DFT results

According to dielectric-dependent PBE0, Hf0.7Al0.3O1.35N0.34 deposited on Si (remark: a learned potential made the glass; this method failed its lab check) has a calculated insulator gap of 4.900 eV.
At the r²SCAN+rVV10 level, ScAl3(100) (Pm-3m) on a PrPt2(100) (Fd-3m) substrate shows a work of separation of 3.28 J/m², a shortest distance across of 2.43 Å and a contact potential of 0.20 eV.
At the r²SCAN+rVV10 level, FePd(101) (P4/mmm) on a TaBO4(110) (I41/amd) substrate (remark: this method failed a lab check: work of separation) shows a work of separation of 1.62 J/m².
According to r²SCAN with HSE06 band edges, the crystalline HfWN2–HfO2 interface, with 7 O/nm² at the interface (remark: a learned potential made the glass; doubtful) has a hole barrier of 3.31 eV.